First-principles data

With r²SCAN+rVV10, we obtain for a freestanding (01$\bar{1}$2)-oriented α-Al$_2$O$_3$ (corundum structure, R$\bar{3}$c) film 8 cation layers thick (indexed on a 4.8 × 4.8 × 13.0 Å cell, 2×2 cell, bare, doped with 1 Y for Al per 97 Å² cell, dopants in the outermost cation layer) (remark: not checked against measurements) a mean change on doping in the bond vectors of cation layer 7 (counted from the face near the dopants) of 0.00 Å and a mean change on doping in the bond vectors of cation layer 8 (counted from the face near the dopants) of 0.00 Å.